{"compound": "adsorbed cobalt cluster of 5 atoms on clean α-MoO3(010)", "system": "lowest in energy among the heaped or upright isomers", "method": "r²SCAN+rVV10", "remark": "may include a change of the surface itself; an atom lies within the surface", "shortest Co-Co distance within the cluster [Å]": 2.35, "shortest distance to a surface O atom [Å]": 1.82, "net Bader charge on the cluster [e]": 4.29, "net Hirshfeld spin moment on the cluster [μB]": 8.5, "adhesion energy against the free cluster frozen in this shape (positive if bound) [eV]": 12.03}
{"compound": "Co_5 supported on CH3-passivated Si(111), every top-layer Si atom capped by a single CH3", "system": "most stable isomer lying flat on the surface", "method": "r²SCAN+rVV10", "remark": "may include a change of the surface itself; an atom lies within the surface; the lowest form lies wholly beneath the top layer; the flat form isn't level", "shortest Co-Co distance within the cluster [Å]": 2.64, "shortest distance to a surface Si atom [Å]": 2.23, "net Bader charge on the cluster [e]": -1.31, "net Hirshfeld spin moment on the cluster [μB]": 4.3, "adhesion energy against the free cluster frozen in this shape (positive if bound) [eV]": 13.84}
{"compound": "cluster of 3 Co atoms on pristine, unpassivated wurtzite ZnO(10-10)", "system": "lowest in energy among the heaped or upright isomers", "method": "r²SCAN+rVV10", "shortest Co-Co distance within the cluster [Å]": 2.16, "shortest distance to a surface O atom [Å]": 1.90, "net Bader charge on the cluster [e]": 0.77, "net Hirshfeld spin moment on the cluster [μB]": 6.1, "adhesion energy against the free cluster frozen in this shape (positive if bound) [eV]": 4.07}